Calculated properties

Be3ZnTe2S2 in Cmm2 by PBEsol -> mean distance from S to its 4 nearest neighbours 2.220 Å
MgMnIn4Se3S5 in Cm by PBEsol -> mean distance from S to its 4 nearest neighbours 2.575 Å, mean distance from Se to its 4 nearest neighbours 2.670 Å
AgHg2InSe3S in Cm by r2SCAN -> mean distance from S to its 4 nearest neighbours 2.549 Å, mean distance from Se to its 4 nearest neighbours 2.658 Å
Cu2HgSiTe2S2 in Fmm2 by HSE06 -> mean distance from S to its 4 nearest neighbours 2.419 Å